Computed values

| Compound | Symmetry | Theory | Shear modulus [GPa] | E-modulus [GPa] |
|---|---|---|---|---|
| güggenite (Cu₂MgO₃) | - | r²SCAN+U | 70 | 174 |
| Ag₂MgSiSe₄ | I-42m | r²SCAN+rVV10 | 14 | 38 |
| Zr₂SnN | P6₃/mmc | DFT-r2SCAN | 78 | 199 |
| HfTe₃ | P2₁/m | r²SCAN+rVV10 | 20 | 50 |